Calculations on As substituting for Te in Li2Cu2SeTe [P4mm] (1 in 4) with PET-OMAD-S (machine-learned potential) yield a substitution energy of 0.4 eV.
With DFT (r2SCAN), we obtain for the Cd_In defect (site 4 of 4) in In₄GaAs₅ [Cm] (sublattice concentration 1/12) (remark: doubtful) a substitution energy of 0.9 eV.
With PET-OMAD-S (machine-learned potential), we obtain for In substituting for Si in Ge7Si [R3] (1 in 4) a substitution energy of 0.1 eV.
With MACE-MPA-0 (machine-learned potential), we obtain for the Ni_Co defect (next to 4 Co) in τ-Co₂₃B₆ (sublattice concentration 1/23) a substitution energy of 0.3 eV.
Calculations on the Al_Si defect (site 1 of 2) in La₂Pt₃AuSi₄ [C2] (sublattice concentration 1/12) with DFT-PBEsol yield a substitution energy of -0.1 eV.
With DFT-PBEsol, we obtain for Ga substituting for Sn in SnGe7 [Pmm2] (1 in 4) (remark: doubtful: it includes the strain energy of another functional's geometry) a substitution energy of -0.1 eV.
Calculations on Ti substituting for Y in rock-salt YN [Fm-3m] (1 in 16) with DFT (r2SCAN) (remark: doubtful) yield a substitution energy of 1.2 eV.
With r2SCAN+rVV10, we obtain for the Pb_Mo defect in TiMoAl₆ [C2/m] (sublattice concentration 1/6) (remark: doubtful: it includes the strain energy of another functional's geometry) a substitution energy of 4.8 eV.